PtPdTi (No. 194) by PET-OMAD-S (machine-learned potential) -> bulk modulus B0 202 GPa